Compound, Symmetry, Case, Theory, Remark, Result
chalcopyrite AgAlSe2, I-42d, -, DFT-PBEsol, -, Hill-averaged shear modulus G_H 18.29 GPa; Hill-averaged Young's modulus 49.97 GPa; elastic tensor component C11 80.57 GPa; elastic tensor component C12 54.72 GPa; elastic tensor component C13 54.07 GPa; elastic tensor component C33 73.04 GPa
Zn2PS4, "I-42m, #121", in the Cu2PS4 lattice, r²SCAN+D3(BJ)-ATM, -, average DOS within approximately ±0.2 eV of the Fermi level 0.414 states/eV per atom
AgCuIn2Te4, I-42m, -, N12, -, ΔH_f -0.22 eV/atom
Pb3Hg2SSe4, "R3m, #160", -, DFT-HSE06, -, ΔH_f -0.36 eV/atom
Zr2HfC2N, "P-3m1, #164", in the Zr2NbC2N lattice, DFT-HSE06, -, average DOS within approximately ±0.2 eV of the Fermi level 0.135 states/eV per atom
Ba4CuZn, P4/mmm, -, PET-OMat-S (machine-learned potential), without LO-TO splitting, ω_max(Γ) 98 cm^-1
InGa3Te2S2, P3m1, at 1.5 GPa, DFT (LDA), -, V/N 24.5 A^3/atom
Rh5Au, P4/mmm, -, r²SCAN+rVV10, -, average DOS within approximately ±0.2 eV of the Fermi level 1.346 states/eV per atom